DFT results

* Be/O co-substituted wurtzite GaN (4.17% of cation sites Be, 4.17% of anion sites O), 0 GPa, Ga46Be2N46O2 quasirandom supercell, single configuration: DFT-HSE06 (remark: this method missed its lab check) calculated energy band gap (counting any defect levels) 3.29 eV
* germanium-alloyed rutile TiO2 containing 1 Ge in place of Ti per 8 formula units, (110)-oriented film under 0% biaxial strain, space group C2/m: HSE06 on r2SCAN+rVV10 geometries (remark: not checked against measurements; for one orientation of the dopants) calculated energy band gap 3.46 eV
* rutile TiO2 supercell (8 formula units) containing 2 interstitial H plus 2 Sc substituting for Ti, energetically preferred among sampled configurations, mechanically free, P1 structure: r2SCAN+rVV10 (remark: not checked against measurements) calculated energy band gap 2.95 eV
* Zn/Zr co-doped rocksalt AlN with 25% Zn and 25% Zr on the cation sites, 0 GPa, Al24Zn12Zr12N48 quasirandom supercell, single configuration: r2SCAN+rVV10 (remark: the same calculation in HSE06 missed its lab check) calculated energy band gap (counting any defect levels) 1.66 eV
* t-phase HfO2 (space group P42/nmc) with 6.25 cation% Al and 6.25 cation% Ta, polar-phase (001) in-plane lattice, ε∥ = +2%, this phase in its lowest-energy epitaxial orientation, single quasirandom Hf28Al2Ta2O64 supercell: DFT (LDA) (remark: not checked against measurements; the tetragonal cell is distorted, and is tetragonal only on average) calculated energy band gap (counting any defect levels) 3.98 eV
* wz-AlN with a cation-site B concentration of 8.33%, (0001) layer, +3% biaxial strain, one quasi-random Al44B4N48 structure, lowest polarization-inversion path found with no constraint on the path, 48 formula units: HSE06 on r2SCAN+rVV10 geometries calculated energy band gap (at the transition state) 4.72 eV
* polar o-Hf0.5Zr0.5O2 with 6.25% of the cations replaced by Ce, polar-phase (111) in-plane lattice, ε∥ = +1%, this phase in its lowest-energy epitaxial orientation, single quasirandom Hf15Zr15Ce2O64 supercell: DFT-PBEsol (remark: not checked against measurements) calculated energy band gap (counting any defect levels) 2.05 eV
* rutile TiO2 with 1 Ti replaced by Y and 1 O by F in a supercell of 8 formula units, lowest-energy config. found, stress = 0, SG Cm: HSE06 on r2SCAN+rVV10 geometries (remark: not checked against measurements) calculated energy band gap 3.73 eV
* wz-Al0.75Sc0.25N with a cation-site Gd concentration of 2.08%, 0 GPa, Al35Sc12GdN48 quasirandom supercell, single configuration: DFT-r2SCAN (remark: the same calculation in HSE06 missed its lab check; 4f levels left out) calculated energy band gap (counting any defect levels) 3.93 eV
* superlattice of alternating (001) layers of anatase TiO2 and GeO2, periodic 2/2 stack of cation planes, vanishing stress tensor, sp. gr. P21/m: HSE06 on r2SCAN+rVV10 geometries (remark: not checked against measurements) calculated energy band gap 3.79 eV
* rutile TiO2 with 2 Al for Ti and 1 O vacancy in 8 formula units, lowest arrangement found, (110) film strained 50% of the way to the lattice of MoO2, space group Cm: HSE06 on r2SCAN+rVV10 geometries (remark: not checked against measurements) calculated energy band gap 3.77 eV
* wz-Ga0.75Sc0.25N with a cation-site Y concentration of 4.17%, zero stress, single Ga34Sc12Y2N48 SQS, lowest-energy unconstrained switching path found, 48 f.u. reversed: HSE06 on r2SCAN+rVV10 geometries calculated energy band gap (at the transition state) 3.21 eV